Computed values

| formula | system | method | remark | transition level above valence band of orthorhombic HfO2 (+1/-1) [eV] |
|---|---|---|---|---|
| interstitial H near the interface of orthorhombic HfO2(100) on amorphous SiO2 | 4.0 Å into the orthorhombic HfO2 from interface 2, bonded to 1 O at charge +1, bonded to 3 Hf at charge -1 | HISS | one site in one model; the same calculation in HSE06 missed its lab check | 4.65 |